Simulation summary

Within DFT (LDA), Hf0.5Zr0.5O2:(Ga,F) in the polar Pca2₁ phase, 6.25% cation-site Ga and 3.12% anion-site F (zero stress, single Hf15Zr15Ga2O62F2 SQS, lowest-energy unconstrained switching path found, 32 f.u. reversed) (remark: not checked against measurements) is found to have a switching barrier of 42.7 meV per formula unit.
Within harmonic transition-state theory on RPBE//rev-vdW-DF2, SiFI* → SiF* + I* on the Ni/Si-terminated NiSi(010) surface (lattice parameters b < a < c) is found to have a log10 of the forward rate constant in s⁻¹ (200 °C) of 10.1, a log10 of the forward rate constant in s⁻¹ (300 °C) of 10.6, a log10 of the forward rate constant in s⁻¹ (400 °C) of 10.9 and a log10 of the backward rate constant in s⁻¹ (300 °C, per site at unit coverages) of 7.5.
Within DFT (r2SCAN), a suspended (110)-oriented film, 1.82 nm in thickness, of cubic NiAl in #221 (thickness: 9 atomic layers, top-side adsorbate: ordered O at 8.6 atoms/nm², temperature: 300 K, transport direction: [001]) (remark: not checked against measurements) is found to have a ballistic conductance per width of 19.9 G₀/nm, a ballistic conductance per cross-sectional area of 0.847 ×10¹⁵ S/m², a ratio to the bulk's ballistic conductance per area of 0.858, a ratio to the bulk's conductivity (at the same constant relaxation time) of 0.636 and a ratio to the clean film's ballistic conductance (along the same crystal direction) of 0.868.
The H–F complex (H_i–F_O) in theta-Al2O3 (global-minimum configuration found for each charge state) was studied in hybrid DFT (HSE06) (remark: it may have changed its form; a charge isn't stable at this strain; not checked against measurements), where its transition level above the valence band top at +2% biaxial strain in the (001) plane (0/-2) equals 6.398 eV.
The reaction H* + H* → H2(g) (recombinative desorption) at the two atoms of one dimer (Si-H and Si-H) on otherwise clean Si(001)-2×1, with one Ge atom in the nearest like top site that isn't bonded to the site (2.36 nm² cell) was studied in RPBE//r2SCAN+rVV10 (remark: not checked against measurements), where its reaction energy (to the separated products) equals 1.65 eV, its reaction energy (to the adsorbed products, before desorption) equals 1.67 eV and its desorption energy of the gaseous product equals -0.02 eV.
Within RPBE-D3//r2SCAN+rVV10, O2 on the fully Si–OH terminated 4H-SiC(0001) surface (1.02 intact molecules per nm²) (remark: not checked against measurements; an idealized termination) is found to have an adsorption energy (negative if bound) of -0.09 eV.
Within rev-vdW-DF2, the TaN(10-11) surface reaction CH3NH2* → CH3NH* + H* (ε phase, N-terminated slab) (remark: this method missed its lab check) is found to have an activation barrier from the adsorbed reactant of 0.83 eV and an energy of the transition state relative to the gas-phase reactant of -1.06 eV.
A top Sc atom (originally bonded to 5 F) carrying 2 Cl (the surface has 2 F fewer) on ScF3(100) surface at its five-coordinated site (A = 1.62 nm² per surface cell) was studied in r2SCAN+rVV10 (remark: a state may be metastable), where its Bader charge of the Sc atom equals 2.22 e, its total Bader charge of the ligands equals -1.41 e, its outward displacement of the Sc atom equals 0.03 Å, its length of the Sc atom's shortest bond to the surface equals 1.97 Å and its number of the Sc atom's remaining bonds to the surface equals 4.
Within DFT-PBEsol, Ca-substituted Pbca ZrO2 (antipolar orthorhombic), Ca/(all cations) = 3.12%, compensating O vacancy site fraction = 1.56% (epitaxial constraint: polar phase (001), biaxial strain +2%, orientation of lowest energy for this phase, 1 SQS, Zr31CaO63) (remark: not checked against measurements) is found to have an energy relative to the polar Pca21 film of -20.2 meV per formula unit.
Within B3LYP-D4/C-PCM, the aqueous cleavage of the Si-O bond of Si(OSiH3)3-OH (a cluster model of SiO2) by H2PO4⁻ (3 further explicit waters, etchant at 1 mol/L, associative path) (remark: this method missed its lab check) is found to have a Gibbs energy rise at 25 °C (between the two points that set ωB97M-V's barrier) of 58.8 kJ/mol.
The etch step *Al + *NH2 + HF(g) + H2O(g) → *Al-F + H2O(g) + NH3(g) (HF turning NH2 into NH3, with H2O as the proton's relay) on AlN(0001) with NH2 and NH3 coadsorbed on first-layer Al at fractional coverages of 0.75 and 0.25, respectively (1.00 nm² slab model) was studied in r2SCAN+rVV10 (remark: not checked against measurements; includes a rearrangement after desorption; the polar slab has an unscreened field), where its overall barrier (largest rise from any state to a later one, desorption included) equals 1.57 eV.
Within LDA on r2SCAN+rVV10 geometries, a polar o-phase (Pca21) HfO2 (011) film with 10 layers of metal ions and vacuum on both sides (polar axis along c, clean surfaces) (remark: not checked against measurements; it may have no barrier to the lower form; only metastable) is found to have a vacuum level at the polarization's positive face minus that at its negative face of -2.63 eV.
one Rh atom on free-standing monolayer 1T-PtSe2 with one Pt vacancy was studied in HSE06+rVV10 on r2SCAN+rVV10 geometries (remark: not checked against measurements; may not be converged; a trap on the path costs more to leave; from below, a trap on the path costs more to leave; leaving the opening costs more; this method shows no barrier at that structure), where its barrier to pass through the sheet from where it lands (from above) equals -0.06 eV.
CH3CH(CH3)CH3* → CH3C(CH3)CH3* + H* on the Al-terminated RuAl(100) surface was studied in harmonic transition-state theory on r2SCAN+rVV10//rev-vdW-DF2 (remark: the same calculation in rev-vdW-DF2 missed its lab check on barriers), where its log10 of the forward rate constant in s⁻¹ (200 °C) equals -3.7, its log10 of the forward rate constant in s⁻¹ (300 °C) equals -1.0, its log10 of the forward rate constant in s⁻¹ (400 °C) equals 0.9, its log10 of the backward rate constant in s⁻¹ (300 °C, per site at unit coverages) equals 2.5 and its log10 of the reaction probability per collision from the gas (300 °C) equals -13.0.
O at the Σ27 (115)[1-10] symmetric tilt grain boundary in fcc Cu (one solute atom per 1.00 nm²) was studied in DFT (r2SCAN) (remark: this method missed its lab check), where its segregation energy from an interstitial site in bulk Cu (negative if bound) (most stable site) equals -0.80 eV.
The band of the antisymmetric C-H stretch of CH3 bonded to N (the lower in wavenumber of 2 such; 5 modes per cell) at the reacting site after the step O-H* + HfCp(NMe2)3 → O-Hf(C5H5)(NMe2)2* + HNMe2 on OH-terminated α-cristobalite SiO2(101) with 4.9 single Si-OH groups per nm² (A_cell = 1.6 nm²) was studied in rev-vdW-DF2 (remark: not checked against measurements; the product may have lower forms), where its infrared intensity (per cell, field normal to the surface) equals 42 km/mol.